Simulation summary

hydrogen-terminated silicon (111) with one Si-H bond per top-layer atom, etch step (*Si)3Si(OCH3) + HCl(g) → (*Si)2SiCl(OCH3) + *SiH (HCl breaking the Si-Si back bond), 1.15 nm² slab model by r2SCAN+rVV10 → Si-Cl distance at the transition state (a bond that the reaction forms) 2.88 Å, Si-H distance at the transition state (a bond that the reaction forms) 1.72 Å, chlorine–hydrogen separation in the transition state for the bond that breaks 1.84 Å, TS bond distance of the Si–Si bond cleaved in the reaction 2.77 Å, lower bound on the imaginary frequency of the transition state 525 cm⁻¹
a-SiO2 with 4.1 F/nm², etch step (*O)3SiF + Cl2(g) → (*O)2SiClF + *OCl (Cl2 breaking the Si-O back bond), one Si at the site coordinated before the step to F at 1.56 Å and O at 1.61, 1.62 and 1.63 Å, 1.45 nm² simulation cell by r2SCAN+rVV10 (remark: one patch of a glass that a learned potential made; one site of one small amorphous model; the surface is metastable, as it has a lower form) → r(Si-Cl) at the TS, bond formed 2.19 Å, r(O-Cl) at the TS, bond formed 2.40 Å, r‡(Cl-Cl), bond cleaved in the reaction 2.55 Å, silicon-oxygen distance in the transition-state geometry, for the bond that breaks 2.08 Å, lower bound on the imaginary frequency of the transition state 58 cm⁻¹